Relaxed structures from a DFT study of the gas-phase abstraction Ru(MeCp)2 + O → Ru(cyclo[C(CH2)CHCHCHCH])(MeCp) + OH

They can include metastable forms and fragments. Learned potentials proposed many of the starting structures.

The products' complex (12 C, 14 H, 1 O and 1 Ru atoms, triplet), relaxed in ωB97X-D3(BJ):
28
pbc="F F F"
Ru -0.602 0.179 -0.417
C 2.308 1.66 -1.187
H 2.748 1.199 -0.29
H 2.538 1.02 -2.051
H 2.806 2.631 -1.342
C 0.825 1.846 -1.033
C -0.15 1.759 -2.066
H 0.041 1.489 -3.104
C -1.423 2.026 -1.482
H -2.38 1.975 -2.002
C -1.242 2.366 -0.109
H -2.024 2.652 0.594
C 0.145 2.222 0.177
H 0.626 2.412 1.136
C -0.764 -1.608 3.078
H -1.371 -2.382 3.557
H -2.143 -1.715 -0.442
H -0.547 -0.704 3.655
C -0.303 -1.763 1.827
C -0.51 -2.924 0.933
H -1.13 -3.786 1.188
C 0.151 -2.72 -0.227
H 0.165 -3.395 -1.085
C 0.828 -1.396 -0.211
H 1.731 -1.216 -0.799
C 0.551 -0.802 1.062
H 1.225 -0.127 1.595
O -2.098 -0.898 -0.956

The reactants' complex (12 C, 14 H, 1 O and 1 Ru atoms, triplet), relaxed in ωB97X-D3(BJ):
28
pbc="F F F"
Ru 0.188 0.161 0.179
C 0.786 0.569 -3.055
H 0.666 1.272 -3.895
H 1.843 0.267 -3.01
H 0.173 -0.323 -3.248
C 0.358 1.199 -1.765
C -0.996 1.344 -1.308
H -1.877 0.971 -1.827
C -0.992 2 -0.046
H -1.867 2.242 0.556
C 0.371 2.297 0.281
H 0.717 2.806 1.18
C 1.197 1.816 -0.786
H 2.284 1.887 -0.838
C -2.02 -1.62 1.888
H -2.141 -2.527 2.503
H -2.593 -1.742 0.958
H -2.434 -0.769 2.448
C -0.577 -1.387 1.558
C 0.168 -2.051 0.524
H -0.241 -2.779 -0.175
C 1.503 -1.563 0.528
H 2.301 -1.868 -0.146
C 1.61 -0.608 1.592
H 2.508 -0.056 1.868
C 0.331 -0.513 2.232
H 0.084 0.128 3.077
O -1.348 -1.151 -1.274
